When *CoH(PF<sub>2</sub>)(PF<sub>3</sub>)<sub>2</sub> → *Co(PF<sub>2</sub>)(PF<sub>3</sub>)<sub>2</sub> + *H on the Al/Co-terminated CoAl(110) facet is calculated with rev-vdW-DF2, the Co-H distance in the transition state (breaking bond) is 2.13 Å, the magnitude of the transition state's imaginary frequency (rigid slab) is 590 cm-1, the net Bader charge on the adsorbate in the transition state is -1.47 e and the zero-point correction to the forward barrier is -0.05 eV.